Simulation summary

Crystal; Space group; Case; Theory; Remark; Highest zone-center phonon frequency [cm⁻¹]
ordered Ge₁.₅Sn₁.₅C; Pmm2; -; PET-OMat-S (machine-learned potential); without LO-TO splitting; 666
Ba2CuNiGe6; Amm2; at 2 GPa; MACE-MPA-0 (machine-learned potential); without LO-TO splitting; 208
Ta₂P₃; P6̄m2; cell parameters taken from Mo₂P₃; HSE06; without LO-TO splitting; 677
ordered In₀.₅Al₀.₅P; I4̄2d; (001) in-plane biaxial strain of +1.5%; LDA; without LO-TO splitting; 436
AlBAs₂; P4̄m2; -; PET-OMat-S (machine-learned potential); without LO-TO splitting; 619
Pd₂Pt; P3̄m1; (0001) in-plane biaxial strain of +2%; SevenNet-0 (machine-learned potential); without LO-TO splitting; 157
VTi₄C₄; I4/m; cell parameters taken from Ti₄HfC₄; PBEsol; without LO-TO splitting; 667
Co3TlAl2; P4/mmm; on the lattice of Co3GeAl2; PET-OMat-S (machine-learned potential); without LO-TO splitting; 441
Ti₂N₂O; I4/mmm; -; LDA; without LO-TO splitting; 792
RhLi₂O₂F; P3̄m1; -; optB88-vdW; without LO-TO splitting; 597
α-SnS; Pnma; at 3 GPa; PBEsol; without LO-TO splitting; 281
ZnNiPtHf; F4̄3m; (111) in-plane biaxial strain of +2%; PBEsol; without LO-TO splitting; 188
SrSe4; Cmmm; -; MACE-MPA-0 (machine-learned potential); without LO-TO splitting; 262
MgBaSe₂O₆; R3̄; -; PBEsol; without LO-TO splitting; 782
LiGaSeS; I212121; +0.75% biaxial strain in the (001) plane; r²SCAN; without LO-TO splitting; 352
SnSiS₂Se₂; C2; -; PBEsol; without LO-TO splitting; 520
CsNaLiTaS4; I-4; at 1 GPa; r²SCAN; without LO-TO splitting; 441
SnZn₃Se₄; I4̄2m; -; PBEsol; without LO-TO splitting; 217
GeClI; Pnma; cell parameters taken from SnClI; rVV10; without LO-TO splitting; 267
ZrYAs₂; R3̄m; -; PBEsol; without LO-TO splitting; 240
ZnCdCs₂P₂; P6̄m2; -; PBEsol; without LO-TO splitting; 319
SrBaGe; F4̄3m; -; vdW-DF2; without LO-TO splitting; 100
NiLaAs; I4₁md; -; r²SCAN; without LO-TO splitting; 240
2H-VTe₂; P6₃/mmc; -; LDA; without LO-TO splitting; 298